According to DFT (r2SCAN), Ca$_{2}$Au$_{4}$Zn$_{3}$In [P-4m2] has an interband contribution to ε$_{2}$ at 0.5 eV of 100, an interband contribution to ε$_{2}$ at 0.75 eV of 79, an interband contribution to ε$_{2}$ at 1 eV of 46, an interband contribution to ε$_{2}$ at 1.25 eV of 26, an interband contribution to ε$_{2}$ at 1.5 eV of 19 and an interband contribution to ε$_{2}$ at 2 eV of 10. According to DFT (r2SCAN), AgIr$_{5}$S$_{8}$ [F-43m] has an interband contribution to ε$_{2}$ at 0.5 eV of 14, an interband contribution to ε$_{2}$ at 0.75 eV of 36, an interband contribution to ε$_{2}$ at 1 eV of 22, an interband contribution to ε$_{2}$ at 1.25 eV of 11, an interband contribution to ε$_{2}$ at 1.5 eV of 6.6 and an interband contribution to ε$_{2}$ at 2 eV of 9.5. At the DFT (r2SCAN) level, DyFe2Si2 [I4/mmm] shows an interband contribution to ε$_{2}$ at 0.5 eV of 41, an interband contribution to ε$_{2}$ at 0.75 eV of 32, an interband contribution to ε$_{2}$ at 1 eV of 26, an interband contribution to ε$_{2}$ at 1.25 eV of 22, an interband contribution to ε$_{2}$ at 1.5 eV of 20 and an interband contribution to ε$_{2}$ at 2 eV of 15. At the DFT (r2SCAN) level, BaAl3Ge3 [Pm-3n] shows an interband contribution to ε$_{2}$ at 0.5 eV of 14, an interband contribution to ε$_{2}$ at 0.75 eV of 22, an interband contribution to ε$_{2}$ at 1 eV of 8.6, an interband contribution to ε$_{2}$ at 1.25 eV of 4.7, an interband contribution to ε$_{2}$ at 1.5 eV of 4.4 and an interband contribution to ε$_{2}$ at 2 eV of 13.